When an O atom (bonded to 2 Ga and 1 Zn at 1.84 to 1.94 Å) in non-crystalline InGaZnO$_4$ formed by cooling at 270 kelvin per picosecond (defect-free, quenched sample 6) is calculated with r2SCAN with semicore states (remark: such values missed their lab check; a learned potential made the glass), the ¹⁷O NMR quadrupolar coupling parameter C_Q is 5.53 MHz.